1. Mo2GaB in P63/mmc: PBEsol V/N 13.3 Å³/atom